DFT results

PBEsol on HSE06 geometries run on HfO2 (hafnium oxide) (space group Pca21), Y_{Hf}, charge +1, spin 1, about C1 symmetry, nucleus: O with 3 Hf at 2.13 to 2.27 Å and 1 O at 2.33 Å, with the most spin (remark: a lower, rearranged state exists; the defect's images may have set the spin's place; the electron may be partly the host's own) finished: Fermi contact hyperfine coupling a_iso of ¹⁷O = -14.9 MHz, anisotropic ¹⁷O hyperfine coupling constant b (A∥ = a + 2b) = -33.0 MHz, ¹⁷O nuclear quadrupole coupling e²Qq/h = -5.65 MHz, N↑ − N↓ in the atom's Voronoi cell = 0.446 electrons